alpha-quartz GeO2 (P3121), substitutional Mo impurity at the Ge site (Mo_{Ge}) / G0W0 from r2SCAN + r2SCAN relaxation energies (remark: less sure for a partly filled d or f shell; the host's gap may be too narrow; not converged with the cell's size; not checked against measurements) / charge-state transition level (+2/+1) referenced to the VBM 3.25 eV
wurtzite ZnO (P63mc), F on O's site next to a vacancy of Zn, in its lowest form at each charge / DD-r2SCAN (remark: not checked against measurements) / charge-state transition level (+1/0) referenced to the VBM 0.86 eV / ∂(ε(+1/0) − E_VBM)/∂P -22 meV/GPa / ∂(E_CBM − ε(+1/0))/∂P 37 meV/GPa
substitutional W on the Pt site in freestanding 1T-PtSe2 monolayer / r2SCAN+rVV10 + SOC (remark: such values missed their lab check) / charge-state transition level (+1/0) referenced to the VBM 0.37 eV / charge-state transition level (+1/0) under the CBM 1.03 eV / absolute (+1/0) transition level (vacuum level = 0) -5.38 eV / charge-state transition level (0/-1) referenced to the VBM 1.21 eV / charge-state transition level (0/-1) under the CBM 0.19 eV / absolute (0/-1) transition level (vacuum level = 0) -4.54 eV
HfZrO4 (P21), B in an interstitial position (B_{i}), alloy with an ordered atomic arrangement / G0W0 from r2SCAN + r2SCAN relaxation energies (remark: a lower state may be missing; the host's gap may be too narrow; not converged with the cell's size; not checked against measurements) / charge-state transition level (+1/-1) referenced to the VBM 4.31 eV
HfSiO4 (I41/amd), As on O's site / DD-RSH-CAM (remark: this method missed its lab check) / charge-state transition level (+3/+1) referenced to the VBM 3.88 eV / charge-state transition level (+3/+1) under the CBM 4.98 eV / charge-state transition level (+1/0) referenced to the VBM 4.41 eV / charge-state transition level (+1/0) under the CBM 4.45 eV / charge-state transition level (0/-1) referenced to the VBM 5.42 eV / charge-state transition level (0/-1) under the CBM 3.44 eV
h-BN, substitutional Au impurity at the B site (Au_{B}) / G0W0 from r2SCAN + r2SCAN+rVV10 relaxation energies (remark: spin-orbit coupling matters here, and is left out; less sure for a partly filled d or f shell; the host's gap may be too narrow; not converged with the cell's size; not checked against measurements) / charge-state transition level (-1/-2) referenced to the VBM 4.12 eV
beta-Si3N4 (P63/m), substitutional C impurity at the N site (C_{N}), at the 2c position, 3 × Si at ⟨d⟩ = 1.73 Å / DD-RSH-CAM (remark: this method missed its lab check) / charge-state transition level (+1/0) referenced to the VBM 1.66 eV / charge-state transition level (+1/0) under the CBM 5.22 eV / charge-state transition level (0/-1) referenced to the VBM 3.23 eV / charge-state transition level (0/-1) under the CBM 3.65 eV
excess Sr atom in non-crystalline SiO2, average of the lowest-energy sites of the cells / r2SCAN meta-GGA (remark: not checked against measurements; a learned potential made the glass) / charge-state transition level (+2/0) referenced to the VBM 4.10 eV
GaAs, vacancy-Si pair (V_{As}–Si_{Ga}), net magnetization 0 μB (q = 0), 1 μB (q = -1) / HSE06 hybrid DFT (remark: the same atoms are lower as another defect) / charge-state transition level (0/-1) referenced to the VBM 1.13 eV / charge-state transition level (0/-1) under the CBM 0.22 eV
zinc-blende SiC, substitutional Gd impurity at the Si site (Gd_{Si}) / r2SCAN with HSE06 band edges (remark: this method missed its lab check; 4f levels left out) / charge-state transition level (0/-1) referenced to the VBM 1.21 eV / charge-state transition level (0/-1) under the CBM 1.02 eV
InGaZnO4 (P2/m), O-H pair (O_{i}–H_{i}), cation-ordered cell, M = 0 μB at charge +1, M = 1 μB at charge 0, metastable structure in charge state +1 / HISS (remark: one charge is never the lowest (negative U); this method missed its lab check) / charge-state transition level (+1/0) referenced to the VBM 2.95 eV / charge-state transition level (+1/0) under the CBM 1.10 eV
N-doped puckered SnSe monolayer, N on the Se sublattice, free-standing / rev-vdW-DF2 (remark: such values missed their lab check) / charge-state transition level (+1/-1) referenced to the VBM 0.05 eV / charge-state transition level (+1/-1) under the CBM 0.96 eV / absolute (+1/-1) transition level (vacuum level = 0) -4.48 eV